We ran HSE06 on Cu6Sn5 (C2/c) (remark: doubtful: it includes the strain energy of another functional's geometry) and found that its ΔH_f is -0.01 eV/atom. Experimentally, it has a formation enthalpy of -77.4 kJ/mol (η', 298 K). When Na3BrI2 (Imm2) is calculated with PET-OMAD-S (machine-learned potential), the ΔH_f is -1.39 eV/atom. We ran PBEsol on Co₂PtSiGe (Amm2) and found that its ΔH_f is -0.21 eV/atom. When HfTi3S8 (C2/m) is calculated with SCAN (remark: doubtful: it includes the strain energy of another functional's geometry), the ΔH_f is -1.46 eV/atom. When Zr3Ta5N6 (C2/m) is calculated with PBEsol, the ΔH_f is -1.25 eV/atom. When LiSb₃O₄F₂ (Amm2) is calculated with r2SCAN, the ΔH_f is -1.75 eV/atom. We ran PBEsol on PbZnSSe (P2/m) and found that its ΔH_f is -0.32 eV/atom. We ran SCAN on TaGeAs (P4/nmm) (remark: doubtful: it includes the strain energy of another functional's geometry) and found that its ΔH_f is -0.36 eV/atom. We ran r2SCAN on PdTeSe (Pmn2₁) and found that its ΔH_f is -0.29 eV/atom. We ran SevenNet-0 (machine-learned potential) on Rb₂SrZn₂S₄ (C2/m) and found that its ΔH_f is -1.25 eV/atom. When Zr₃B₂ (P4/mbm) is calculated with r2SCAN, the ΔH_f is -0.49 eV/atom. When MgIn2ZnSn2 (Ibam) is calculated with r2SCAN, the ΔH_f is 0.02 eV/atom. We ran N12 on PtAg₃Au₃In₅ (P3m1) and found that its ΔH_f is 0.00 eV/atom. When MgMo5Te8 (F-43m) is calculated with MACE-MPA-0 (machine-learned potential), the ΔH_f is 0.10 eV/atom. When LiGe₂P₃ (Imm2) is calculated with r2SCAN, the ΔH_f is -0.22 eV/atom. We ran PET-OMAD-S (machine-learned potential) on BaCaTe₂ (P4/mmm) and found that its ΔH_f is -1.63 eV/atom. We ran PBEsol on NaFeAs2O6 (R3) (remark: not the ground state) and found that its ΔH_f is -1.32 eV/atom. When BaCaPH (P6₃mc) is calculated with MACE-MPA-0 (machine-learned potential), the ΔH_f is -0.93 eV/atom. When CoPd₂NiGe₈ (C2) is calculated with MS-B86bl (remark: doubtful: it includes the strain energy of another functional's geometry), the ΔH_f is -0.24 eV/atom. We ran r2SCAN on SnGe4C7 (P3m1) and found that its ΔH_f is 0.80 eV/atom. When C₆H₆Ga₂F₂O₄ (P1̄) is calculated with rVV10, the ΔH_f is -0.83 eV/atom. When SnZnSSe (Pmmn) is calculated with PBEsol, the ΔH_f is -0.42 eV/atom. We ran PET-OMat-S (machine-learned potential) on K₂PdSe₂ (Cmc2₁) and found that its ΔH_f is -0.90 eV/atom. We ran LDA on Pd5AuAgIn5 (Cm) (remark: doubtful: it includes the strain energy of another functional's geometry) and found that its ΔH_f is -0.34 eV/atom.